O vacancy defect near the interface of an amorphous SiO2 film with a β-Ga2O3(-201) substrate, 1.2 Å into the β-Ga2O3 from interface 2, at a site bonded to 3 Ga + 1 Si
functional: HSE06 hybrid DFT
remark: one site in one model; this method missed its lab check
isotropic Si-29 hyperfine coupling constant of the atom with the largest spin density, charge state +1: -864.6 MHz

P on Si's site near the interface of SiO2 on Si(001) (model 3), 1.5 Å into the amorphous SiO2 from interface 2, at a site bonded to 4 O
functional: HSE06 hybrid DFT
remark: one site in one model; this method missed its lab check
isotropic Si-29 hyperfine coupling constant of the atom with the largest spin density, charge state 0: -636.8 MHz

a Si vacancy near the interface of Si3N4 on Si(001), 2.5 Å into the Si from interface 1, at a site bonded to 4 Si
functional: HSE06 hybrid DFT
remark: one site in one model; the carrier is trapped on other atoms nearby; its rebonding leaves an atom further out short of a bond; this method missed its lab check
isotropic Si-29 hyperfine coupling constant of the atom with the largest spin density, charge state -1: -470.3 MHz

V_Si near the interface of HfO2 over SiO2 on Si(001), 3.0 Å inside the Si from Si/SiO2 interface 1 (top (001) face of Si), site with 4 bonds to Si
functional: HSE06 hybrid DFT
remark: one site in one model; this method missed its lab check
isotropic Si-29 hyperfine coupling constant of the atom with the largest spin density, charge state +1: -301.2 MHz

regular N atom (as a self-trapping site) near the interface of SiO2 on Si3N4, 3.1 Å deep in the a-Si3N4 layer measured from interface 1, bonded to 3 Si
functional: HSE06 hybrid DFT
remark: one site in one model; this method missed its lab check
isotropic Si-29 hyperfine coupling constant of the atom with the largest spin density, charge state -1: -1051.3 MHz

an N vacancy near the interface of amorphous Al2O3 on amorphous Si3N4, 1.8 Å into the amorphous Si3N4 from interface 2, at a site bonded to 3 Si
functional: HSE06 hybrid DFT
remark: one site in one model; this method missed its lab check
isotropic Si-29 hyperfine coupling constant of the atom with the largest spin density, charge state 0: -767.8 MHz

near-interface Si dangling bond backed by three N, Si3N4 on GaN(1-100), at a depth of 4.5 Å in amorphous Si3N4 from interface 1
functional: HSE06 hybrid DFT
remark: one site in one model; this method missed its lab check
isotropic Si-29 hyperfine coupling constant of the atom with the largest spin density, charge state 0: -781.1 MHz

O-vacancy defect near the interface of an amorphous ZrO2 film on amorphous SiO2, a-SiO2 side, 1.4 Å from interface 2, local coordination 2 Si + 1 Zr
functional: HSE06 hybrid DFT
remark: one site in one model; this method missed its lab check
isotropic Si-29 hyperfine coupling constant of the atom with the largest spin density, charge state +1: -624.0 MHz

V_Si near the interface of SiO2 on a strain-relaxed Si0.5Ge0.5(001) substrate, 8.9 Å into Si0.5Ge0.5 from interface no. 2, site having 2 Ge and 2 Si atoms as bonding partners
functional: HSE06 hybrid DFT
remark: one site in one model; this method missed its lab check
isotropic Si-29 hyperfine coupling constant of the atom with the largest spin density, charge state 0: -170.3 MHz